Simulation summary

| Crystal | Symmetry | Functional | Result |
|---|---|---|---|
| triclinic Sr3LaFe2Ta2O12 | P1 | r2SCAN+U | Pugh's ratio B/G 2.27; longitudinal acoustic velocity 6.08 km/s; transverse elastic wave velocity vt 3.20 km/s; mean sound velocity vm 3.58 km/s; Debye temp. 456 K; minimum lattice thermal conductivity 1.3 W m-1 K-1 |
| tetragonal CuAl3As2Se2 | P-4m2 | r²SCAN | mean Bader basin volume V_Bader of Cu 15.3 Å³; mean Bader basin volume V_Bader of Al 7.1 Å³; mean Bader basin volume V_Bader of As 37.9 Å³; mean Bader basin volume V_Bader of Se 32.8 Å³ |
| triclinic AgFe2Br6Cl2 | P-1 | r2SCAN+U+rVV10 | mean net atomic charge of Ag from Bader analysis 0.69 e; mean net atomic charge of Fe from Bader analysis 1.46 e; mean net atomic charge of Br from Bader analysis -0.43 e; mean net atomic charge of Cl from Bader analysis -0.51 e |
| orthorhombic NbVO5 | Pnma | r2SCAN + SOC | spin splitting of the valence band 0.00 meV; spin-splitting parameter α of the valence band 0.00 eV Å; conduction band spin-splitting energy 0.00 meV; spin-splitting coefficient α for conduction electrons 0.00 eV Å |
| triclinic C17H17N3O3 | P-1 | HSE06 | calculated lowest direct bandgap 3.85 eV; calculated electronic band gap Eg with SOC included 3.78 eV |
| tetragonal S4N2 | P42nm | r2SCAN+rVV10 shifted to the HSE06 gap | static refractive index n(0) 2.34; ε_inf 5.47; RI at 589 nm 2.72; optical birefringence (λ → ∞) 0.648; birefringence value (Δn) at λ = 589 nm 1.046; lowest photon energy with direct absorption coefficient α_dir ≥ 1 μm⁻¹ 2.32 eV |
| monoclinic La6AsP2S3 | C2/m | r2SCAN+rVV10 | occupied As 4p band center relative to the Fermi level -2.50 eV; n(P 3p) per atom summed over filled states 3.8; occupied P 3p band center relative to the Fermi level -2.59 eV; n(S 3p) per atom summed over filled states 4.6; occupied S 3p band center relative to the Fermi level -4.43 eV |
| monoclinic C8H12MgN2O8 | P21/c | r2SCAN+rVV10 | mean atomic volume 8 A^3/atom |